Calculated properties

When EtOH adsorbed on α-quartz SiO2(0001) with 9.7 geminal silanols per nm² (not dissociated, surface concentration 0.70E14 cm-2) is calculated with CCSD(T)-corrected RPA+rSE//r2SCAN+rVV10 (remark: this method missed its lab check), the binding energy to the surface (negative if bound) is -0.59 eV.
We ran RPA@PBEsol//r2SCAN+rVV10 on CH4 adsorbed on Si(100)-(2×1), with one Cl on each dimer atom (coverage 0.85 per nm², intact) (remark: not checked against measurements) and found that its binding energy to the surface (negative if bound) is -0.09 eV.
When hexafluorobutadiene adsorbed on bare α-Al2O3(0001) (not dissociated, surface concentration 0.73E14 cm-2) is calculated with r2SCAN+rVV10 (remark: not checked against measurements), the binding energy to the surface (negative if bound) is -1.46 eV.
When the CH2/m-HfO2(-111) adsorption system, fluorinated surface with 18.3 fluorine atoms/nm² (not dissociated, surface concentration 0.76E14 cm-2) is calculated with HSE06-D3//r2SCAN+rVV10 (remark: not checked against measurements; the surface is metastable, as it has a lower form; a bond of the surface opens), the binding energy to the surface (negative if bound) is -2.15 eV.
We ran RPA+rSE@PBEsol//r2SCAN+rVV10 on CH4 on an unpassivated Ge(100) wafer surface, p(2×2) with buckled dimers (not dissociated, surface concentration 0.78E14 cm-2) (remark: this method missed its lab check) and found that its binding energy to the surface (negative if bound) is -0.16 eV.
We ran optB88-vdW//rev-vdW-DF2 on I adatom on Al-terminated Al3Ta(110) (remark: the same calculation in rev-vdW-DF2 missed its lab check) and found that its ΔE_ads (negative for stable adsorption) is -2.91 eV and its formation energy with HI(g) and H2(g) as reference states is -1.83 eV.
We ran rev-vdW-DF2 on AlF3 on Mo(110) (remark: this method missed its lab check) and found that its ΔE_ads (negative for stable adsorption) is -1.94 eV and its ΔEf (vs. Al(s), HF(g), H2(g)) is -5.66 eV.
When Ru(10-11) with adsorbed cyclo-C(CHCH2)CHCHCHCHCH is calculated with RPBE//rev-vdW-DF2 (remark: the same calculation in rev-vdW-DF2 missed its lab check), the ΔE_ads (negative for stable adsorption) is -1.72 eV and the formation energy with CH4(g) and H2(g) as reference states is 8.09 eV.
When RuCpEt(CO)2 adsorbed on β-Si3N4(0001) with 6.0 NH2 and 6.0 NH per nm² (coverage 0.67 per nm², intact) is calculated with RPBE-D3//r2SCAN+rVV10 (remark: not checked against measurements), the binding energy to the surface (negative if bound) is -0.65 eV.
When BuOH adsorbed on bare α-MoO3(010) (not dissociated, surface concentration 0.77E14 cm-2) is calculated with HSE06-D3//r2SCAN+rVV10, the binding energy to the surface (negative if bound) is -0.44 eV.
We ran ωB97M-V//r2SCAN+rVV10 on MoCl5(ads) on Si0.5Ge0.5(100)-(2×1)-Cl, with two Cl per dimer, one on each atom (not dissociated, surface concentration 0.82E14 cm-2) (remark: not checked against measurements; one random arrangement of the alloy) and found that its binding energy to the surface (negative if bound) is -0.49 eV.
We ran optB88-vdW//rev-vdW-DF2 on SiI3N(CH3)2 adsorbed on Si-terminated hexagonal MoSi2(10-11) (remark: the same calculation in rev-vdW-DF2 missed its lab check) and found that its ΔE_ads (negative for stable adsorption) is -1.01 eV and its formation energy relative to CH4(g), NH3(g), SiH4(g), HI(g) and H2(g) is -1.77 eV.